When Ge3S4Se2 (C2/m) is calculated with DFT-LDA, the density of electronic states g(E) within roughly 0.2 eV on either side of the Fermi level is 0.101 states/eV per atom. When NaMg2GaO4 (I-42m) is calculated with HSE06 hybrid DFT, the electron effective mass is 0.36 mₑ. When ordered Mo0.75W0.25O3 (Cm) ((001) plane strained biaxially by +2.4%) is calculated with r2SCAN meta-GGA, the calculated Eg (direct) is 1.976 eV. We ran HSE06 hybrid DFT on Ba2RuRhSn2 (P-4m2) and found that its bulk modulus B0 is 35 GPa. We ran WC on FeSi2 (iron disilicide) (Fm-3m) ((001) plane strained biaxially by +1.2%) and found that its lowest optical-branch frequency at the BZ center (negative for an imaginary mode) is 295.1 cm-1. When LuCoPO (P4/nmm) (+1.5% biaxial strain in the (001) plane) is calculated with rMS-RPBEl, the magnetization M is 0.13 μB/atom. When InSiS3 (P-31m) is calculated with DFT-LDA, the mean atomic volume is 20.8 Å3/atom. When Na2YInO4 (P2/m) (on the lattice of Na2YBiO4) is calculated with DFT (PBEsol), the lowest optical-branch frequency at the BZ center (negative for an imaginary mode) is 94.25 cm-1, the mean high-frequency relative permittivity is 3.998 and the directionally averaged long-wavelength refractive index is 1.999. We ran HSE06+D3(BJ) on NdHI2 (P6_3/mmc) (lattice parameters set to LaHI2 values) and found that its maximum site-projected spin moment is 2.938 μ_B. We ran HSE06 hybrid DFT on YCo2Si2 (I4/mmm) (lattice parameters set to YAu2Si2 values) and found that its calculated VBM–CBM gap is 0.00 eV. When LiFeZr2O6 (R3) is calculated with DFT (PBEsol), the lowest optical-branch frequency at the BZ center (negative for an imaginary mode) is 156.9 cm-1. When ZrSnS2Se2 (Imm2) is calculated with HSE06 hybrid DFT, the calculated VBM–CBM gap is 0.72 eV.